Computed values

We ran GGA-PBE on orthorhombic ordered Sn1.5Ge2.5C in Imm2 and found that its volume is 22 Å³/atom.
When hexagonal ordered Ti6InSn0.5Si0.5 in P-6m2 is calculated with GGA-PBEsol, the density is 5.863 g/cm³, the mean distance to the nearest neighbour is 2.819 Å, the lattice constant a is 5.768 Å, the lattice constant c is 9.345 Å and the mean distance from the Si site to its 12 nearest neighbours is 2.838 Å.